{"formula": "monoclinic Cd2K3O6Sb", "sg": "C2/m, #12", "xc": "r2SCAN meta-GGA", "average volume per atom [A^3/atom]": 15}
{"formula": "Zr4CuZn", "sg": "I422", "xc": "r2SCAN meta-GGA", "average volume per atom [A^3/atom]": 20}